{"formula": "[Ta(C4H3O6)(OH)4]²⁻(aq)", "case": "distorted octahedral, singlet, ligand bound by 1 alcohol O and 1 carboxyl O, protonated at alcohol O; ligand, in any protonation state: L-tartrate", "xc": "B3LYP-D4/C-PCM with no outer waters", "bond length from Ta to the ligand's alcohol O [Å]": 1.982, "bond length from Ta to the ligand's carboxyl O [Å]": 2.176, "shortest bond length from Ta to hydroxide [Å]": 1.950, "longest bond length from Ta to hydroxide [Å]": 1.989}